Calculations on an O vacancy with added 2 H near the interface of amorphous HfO2 on amorphous SiO2 (1.2 Å into the amorphous HfO2 from interface 1) with HISS (remark: one site in one model; a metastable level in HSE06; a nearby site is lower; a lower state of another sort isn't counted; the same calculation in HSE06 missed its lab check) yield a thermodynamic charge-state transition energy (+2/+1) measured from the valence band top of amorphous HfO₂ of 5.23 eV and a thermodynamic charge-state transition energy (+1/0) measured from the valence band top of amorphous HfO₂ of 2.67 eV.